Calculations on the (100) surface of K2CdSnS4 (I-4) (14.5 Å film) with PBEsol yield a calculated min. direct gap of 1.846 eV.